Crystal	Case	Method	Remark	Gallium-71 quadrupolar coupling C_Q [MHz]	Asymmetry η_Q of the quadrupole coupling tensor
non-crystalline InGaZnO₄ formed by cooling at 270 kelvin per picosecond	Ga atom (bonded to 4 O; 3.75 Å from the defect) at an O vacancy (charge +2; the missing O was bonded to 1 Ga and 2 Zn; nearest metals Ga at 2.0 Å, Ga at 3.0 Å, Zn at 3.0 Å, Zn at 3.0 Å and Ga at 3.1 Å)	r2SCAN meta-GGA	such values missed their lab check; a learned potential made the glass; includes a lasting rearrangement of the glass; the sign means little, as η is near 1	13.9	0.95